First-principles data

Mg6Te5Se [C2/m] by r²SCAN => calculated band gap E_g 1.1 eV